At the v2-sregTM level, an Ag5ZrSc4(110) slab (P4/mmm, #123) (film thickness 9.5 Å) shows a mean density of states in a window of roughly ±0.2 eV centred on E_F of 1.067 states/eV per atom. According to v2-sregTM, a ReB2-type RuB2(11-20) slab (P63/mmc, #194) (film thickness 8.7 Å) has a mean density of states in a window of roughly ±0.2 eV centred on E_F of 0.303 states/eV per atom. According to rSCAN, a two-dimensional crystal of InSe has an IP of 6.26 eV. According to HSEsol, an In2Ir2Sr(100) slab (P4/nmm, #129) (film thickness 6.7 Å) has a calculated bandgap of 0.00 eV. According to MACE-MPA-0 (machine-learned potential), β-TaLi3O4 (C2/c, #15) has a formation energy per atom of -2.64 eV/atom. At the SOGGA level, the W_Ti defect in Al2Cu2Pd2TiZr (P-4m2, #115) (site fraction 1/4) shows a mean density of states in a window of roughly ±0.4 eV centred on E_F of 0.372 states/eV per atom. According to r²SCAN+rVV10, the Fe_Pd defect in Pd2Ta (Immm, #71) (site fraction 1/18) has a mean density of states in a window of roughly ±0.4 eV centred on E_F of 0.600 states/eV per atom, a spin polarization ratio near the Fermi energy of -8.73 %, a cell spin magnetic moment of 2.587 Bohr magnetons and a highest spin moment of any atom of 2.896 Bohr magnetons. At the r²SCAN+SOC level, the Sn_Ge defect (site 1 of 2) in Rh2MgSrGe2 (P4mm, #99) (site fraction 1/8) shows a mean density of states in a window of roughly ±0.4 eV centred on E_F of 0.383 states/eV per atom. At the DFT-HSE06 level, Mo substituting for Nb (14-fold site) in Ta4Nb3V (P4/mmm) (1 in 12) shows a substitutional energy of -0.37 eV. At the vdW-DF3-opt1 level, a sheet of TiTe2 (P63mc) (4 layers) shows a mean density of states in a window of roughly ±0.2 eV centred on E_F of 0.493 states/eV per atom. At the HISS level, a (010) film of CdGeN2 (about 14 Å thick (on the ordered crystal's own axes)) shows an IP of 6.89 eV. At the DFT-PBEsol level, the (010) surface of CuIn2Se3Cl (Cm) (8.2 Å film) shows an IP of 5.01 eV. At the DFT-HSE06 level, SnAl2Sr3O9 (P-3m1, #164) shows a mean density of states in a window of roughly ±0.4 eV centred on E_F of 0.428 states/eV per atom. At the DFT-r2SCAN level, Al substituting for Mn in FrMnCl3 (P63/mmc) (1 in 6) shows a substitutional energy of 1.14 eV. According to DFT-PBEsol, RuSc6Te2 (P-62m, #189) has a mean density of states in a window of roughly ±0.4 eV centred on E_F of 0.967 states/eV per atom. At the MS1 level, Ga4Cu4InMg15 (C2, #5) shows a mean density of states in a window of roughly ±0.4 eV centred on E_F of 0.365 states/eV per atom. According to DFT-PBEsol, a Ga2Ca3O6(101) slab (I4/mmm, #139) (film thickness 11.1 Å) has a surface energy γ of 0.77 J m-2. According to r²SCAN+rVV10, the Zr_Bi defect in a sheet of Bi2Sb2S3Te3 (site fraction 1/4) (remark: doubtful) has a cell spin magnetic moment of 0.333 Bohr magnetons and a highest spin moment of any atom of 0.041 Bohr magnetons. At the DFT-r2SCAN level, the Co_Pt defect in PtFr2H2 (I4/mmm, #139) (site fraction 1/5) shows a cell spin magnetic moment of 1 Bohr magnetons and a highest spin moment of any atom of 1.156 Bohr magnetons. At the DFT-HSE06 level, N substituting for O in Sr2OBr2 (Ibam) (1 in 6) shows a calculated HOMO-LUMO gap of 2.284 eV, a cell spin magnetic moment of 1 Bohr magnetons and a highest spin moment of any atom of 0.798 Bohr magnetons. According to r²SCAN+SOC, NbTa6 (R-3, #148) has a mean density of states in a window of roughly ±0.4 eV centred on E_F of 1.317 states/eV per atom. At the DFT-r2SCAN level, Fe3NbLi4O12 (P2, #3) (remark: not the ground state) shows a highest spin moment of any atom of 2.360 Bohr magnetons. At the DFT-r2SCAN level, Sn2Pt3S2Se8 (P3m1) shows a mean density of states in a window of roughly ±0.4 eV centred on E_F of 0.115 states/eV per atom. According to DFT-r2SCAN, Nb3Si2 (P4/mbm, #127) has a mean density of states in a window of roughly ±0.4 eV centred on E_F of 0.547 states/eV per atom. According to r²SCAN+SOC, the Ag_Au defect in B11 AuTi (P4/nmm, #129) (x_Ag = 12.5%) has a mean density of states in a window of roughly ±0.4 eV centred on E_F of 0.539 states/eV per atom. At the BLYP level, a ZnCu2AuY4(10-10) slab (R-3m, #166) (film thickness 4.3 Å) (remark: doubtful: it includes the strain energy of another functional's geometry) shows a surface energy γ of 1.04 J m-2. According to DFT-r2SCAN, the (100) surface of Mg2LaPt2 (I4/mmm) (10.2 Å film) has a mean nearest-neighbour distance of 2.735 angstrom, a z_max − z_min of the slab's atomic positions of 8.479 angstrom and a minimum nearest-neighbour distance of 2.587 angstrom. At the DFT-HSE06 level, the (110) surface of ThRhSb (F-43m) (9.4 Å film) shows a calculated bandgap of 0.76 eV. At the DFT-PBEsol level, Ga2Cu2Se3Te (C2, #5) shows a Voigt–Reuss–Hill shear modulus of 29.45 GPa, a Young's modulus (Voigt–Reuss–Hill average) of 76.99 GPa and a ν_H of 0.307. According to HSEsol, alpha-Ti (P63/mmc) has a mean density of states in a window of roughly ±0.4 eV centred on E_F of 0.672 states/eV per atom. At the r²SCAN+rVV10 level, a two-dimensional crystal of ScOCl (Pmmn, #59) (number of layers: 3) shows an energy of cleavage of 0.21 J m-2. According to DFT-HSE06, the C_N defect in Ca4N2ClI (R-3m, #166) (site fraction 1/8) (remark: doubtful: it includes the strain energy of another functional's geometry) has a substitutional energy of 4.15 eV.